Simulation summary

aqueous-phase conversion of [Ni(C2HO4)(H2O)5]⁺ to [Ni(C2O4)(H2O)4] with release of H2O and H⁺, ligand, in any protonation state: oxalate | ωB97M-V/C-PCM//B3LYP-D4 with no outer waters and a literature proton hydration energy (remark: the same calculation in ωB97M-V/SMD missed its lab check) | pKa at 25 °C: -1.3
dissociation of aqueous [Sc(HO2)(H2O)5]²⁺ into [Sc(HO2)(OH)(H2O)4]⁺ and H⁺, ligand, in any protonation state: peroxide | LC-ωPBE-D3(BJ)/SMD//B3LYP-D4 with no outer waters and a literature proton hydration energy (remark: the same calculation in ωB97M-V/SMD missed its lab check; the method's mean absolute error on like measurements is 4.1 log units) | pKa at 25 °C: 5.9
formation of neutral [Cu(HO2)(OH)(H2O)3] and H⁺ from the [Cu(HO2)(H2O)4]⁺ cation in water, ligand, in any protonation state: peroxide | PBE0-D3(BJ)/SMD//B3LYP-D4 with 12 explicit outer waters (remark: the same calculation in ωB97M-V/SMD missed its lab check; the method's mean absolute error on like measurements is 2.2 log units) | pKa at 25 °C: 5.4
the aqueous equilibrium C2H3O3⁻ ⇌ C2H2O3²⁻ + H⁺, ligand, in any protonation state: glycolate | ωB97M-V/C-PCM//B3LYP-D4 with no outer waters and a literature proton hydration energy (remark: the same calculation in ωB97M-V/SMD missed its lab check) | pKa at 25 °C: 32.9
dissociation of [Ti(H3SiO4)(OH)3(H2O)2] into [TiO(H3SiO4)(OH)2]⁻, H⁺ and 2 H2O in water, ligand, in any protonation state: silicate | ωB97M-V/SMD//B3LYP-D4 with 12 explicit outer waters (remark: this method missed its lab check; the method's mean absolute error on like measurements is 1.6 log units) | pKa at 25 °C: 5.5 | standard Gibbs energy of reaction at 25 °C: 31.7 kJ/mol
formation of neutral [TaO(OH)3(H2O)2] and H⁺ from the [Ta(OH)4(H2O)2]⁺ cation in water | ωB97M-V/SMD//B3LYP-D4 with 12 explicit outer waters plus a DLPNO-CCSD(T) correction found without them (remark: the same calculation in ωB97M-V/SMD missed its lab check; the method's mean absolute error on like measurements is 1.9 log units) | pKa at 25 °C: -0.5
aqueous equilibrium C3H12N2²⁺ ⇌ C3H11N2⁺ + H⁺, ligand, in any protonation state: 1,3-diaminopropane | PBE0-D3(BJ)/SMD//B3LYP-D4 with no outer waters and a literature proton hydration energy (remark: the same calculation in ωB97M-V/SMD missed its lab check; the method's mean absolute error on like measurements is 3.8 log units) | pKa at 25 °C: 7.5
formation of neutral [Cd(OH)2(H2O)4] and H⁺ from the [Cd(OH)(H2O)5]⁺ cation in water | PBE0-D3(BJ)/SMD//B3LYP-D4 with 12 explicit outer waters (remark: the same calculation in ωB97M-V/SMD missed its lab check; the method's mean absolute error on like measurements is 2.2 log units) | pKa at 25 °C: 8.4
aqueous-phase conversion of [Ga(C4H4O6)(H2O)4]⁺ to [Ga(C4H3O6)(H2O)3] with release of H2O and H⁺, ligand, in any protonation state: L-tartrate | r²SCAN-D4/SMD//B3LYP-D4 with no outer waters and a literature proton hydration energy (remark: the same calculation in ωB97M-V/SMD missed its lab check; the method's mean absolute error on like measurements is 4.0 log units) | pKa at 25 °C: 0.1
[Al(NH2OH)(H2O)5]³⁺(aq) ⇌ [Al(NH2OH)(OH)(H2O)4]²⁺(aq) + H⁺(aq), ligand, in any protonation state: hydroxylamine | r²SCAN-D4/SMD//B3LYP-D4 with no outer waters and a literature proton hydration energy (remark: the same calculation in ωB97M-V/SMD missed its lab check; the method's mean absolute error on like measurements is 4.0 log units) | pKa at 25 °C: -2.5
[ZrF(OH)(H2O)6]²⁺ = [ZrF(OH)2(H2O)4]⁺ + H2O + H⁺ (aqueous) | ωB97M-V/SMD//B3LYP-D4 with no outer waters and a literature proton hydration energy (remark: this method missed its lab check; the method's mean absolute error on like measurements is 4.1 log units) | pKa at 25 °C: -3.1 | standard Gibbs energy of reaction at 25 °C: -17.7 kJ/mol
dissociation C5H9NO4 ⇌ C5H8NO4⁻ + H⁺ in water, ligand, in any protonation state: L-glutamate | r²SCAN-D4/SMD//B3LYP-D4 with 12 explicit outer waters (remark: the method's mean absolute error on like measurements is 2.0 log units) | pKa at 25 °C: 2.3
equilibrium [GeF3(OH)2]⁻(aq) + H2O ⇌ [GeF3(OH)3]²⁻(aq) + H⁺(aq) | ωB97M-V/SMD//B3LYP-D4 with no outer waters and a literature proton hydration energy (remark: this method missed its lab check; the method's mean absolute error on like measurements is 4.1 log units) | pKa at 25 °C: 11.5 | standard Gibbs energy of reaction at 25 °C: 65.8 kJ/mol
[Zn(C3H4N2)(H2O)5]²⁺ = [Zn(C3H4N2)(OH)(H2O)3]⁺ + H2O + H⁺ (aqueous), ligand, in any protonation state: imidazole | ωB97M-V/SMD//B3LYP-D4 with no outer waters and a literature proton hydration energy (remark: this method missed its lab check; the method's mean absolute error on like measurements is 4.1 log units) | pKa at 25 °C: 6.1 | standard Gibbs energy of reaction at 25 °C: 34.7 kJ/mol
reaction [Si(C3H3O4)(OH)3](aq) ⇌ [Si(C3H2O4)(OH)3]⁻(aq) + H⁺(aq), ligand, in any protonation state: malonate | LC-ωPBE-D3(BJ)/SMD//B3LYP-D4 with no outer waters and a literature proton hydration energy (remark: the same calculation in ωB97M-V/SMD missed its lab check; the method's mean absolute error on like measurements is 4.1 log units) | pKa at 25 °C: 3.9
the aqueous equilibrium [MnF3(H2O)3]⁻ ⇌ [MnF3(OH)]²⁻ + 2 H2O + H⁺ | ωB97M-V/SMD//B3LYP-D4 with no outer waters and a literature proton hydration energy (remark: this method missed its lab check; the method's mean absolute error on like measurements is 4.1 log units) | pKa at 25 °C: 9.9 | standard Gibbs energy of reaction at 25 °C: 56.6 kJ/mol
dissociation of aqueous [VO(OH)(H2O)4]²⁺ into [VO2(H2O)4]⁺ and H⁺ | ωB97M-V/SMD//B3LYP-D4 with 12 explicit outer waters plus a DLPNO-CCSD(T) correction found without them (remark: the same calculation in ωB97M-V/SMD missed its lab check; the method's mean absolute error on like measurements is 1.9 log units) | pKa at 25 °C: -7.0
reaction [Hf(HO2)(OH)3(H2O)2](aq) ⇌ [Hf(O2)(OH)3(H2O)2]⁻(aq) + H⁺(aq), ligand, in any protonation state: peroxide | DLPNO-CCSD(T)/CBS//B3LYP-D4 plus ωB97M-V/SMD solvation with no outer waters and a literature proton hydration energy (remark: the same calculation in ωB97M-V/SMD missed its lab check; the method's mean absolute error on like measurements is 4.4 log units) | pKa at 25 °C: 5.8
reaction [Hf(OH)4(H2O)2](aq) ⇌ [Hf(OH)5(H2O)]⁻(aq) + H⁺(aq) | r²SCAN-D4/SMD//B3LYP-D4 with 12 explicit outer waters (remark: the same calculation in ωB97M-V/SMD missed its lab check; the method's mean absolute error on like measurements is 2.6 log units) | pKa at 25 °C: 5.8
dissociation of [ScCl(H2O)7]²⁺ into [ScCl(OH)(H2O)4]⁺, H⁺ and 2 H2O in water | ωB97M-V/SMD//B3LYP-D4 with no outer waters and a literature proton hydration energy (remark: this method missed its lab check; the method's mean absolute error on like measurements is 4.1 log units) | pKa at 25 °C: -4.3 | standard Gibbs energy of reaction at 25 °C: -24.7 kJ/mol
the aqueous equilibrium [WO(C6H6O7)(OH)2] ⇌ [WO2(C6H6O7)(OH)]⁻ + H⁺, ligand, in any protonation state: citrate | r²SCAN-D4/SMD//B3LYP-D4 with 12 explicit outer waters (remark: the same calculation in ωB97M-V/SMD missed its lab check; the method's mean absolute error on like measurements is 2.6 log units) | pKa at 25 °C: -1.0
dissociation C4H7NO4 ⇌ C4H6NO4⁻ + H⁺ in water, ligand, in any protonation state: iminodiacetate | PBE0-D3(BJ)/SMD//B3LYP-D4 with 12 explicit outer waters (remark: the method's mean absolute error on like measurements is 1.6 log units) | pKa at 25 °C: 3.5
the aqueous equilibrium [WO(O2)(OH)2(H2O)2] ⇌ [WO2(O2)(OH)]⁻ + 2 H2O + H⁺, ligand, in any protonation state: peroxide | r²SCAN-D4/SMD//B3LYP-D4 with 12 explicit outer waters (remark: the same calculation in ωB97M-V/SMD missed its lab check; the method's mean absolute error on like measurements is 2.6 log units) | pKa at 25 °C: 3.4
formation of neutral [Co(C6H4O2)(H2O)4] and H⁺ from the [Co(C6H5O2)(H2O)4]⁺ cation in water, ligand, in any protonation state: catecholate | PBE0-D3(BJ)/SMD//B3LYP-D4 with 12 explicit outer waters (remark: the same calculation in ωB97M-V/SMD missed its lab check; the method's mean absolute error on like measurements is 2.2 log units) | pKa at 25 °C: 3.7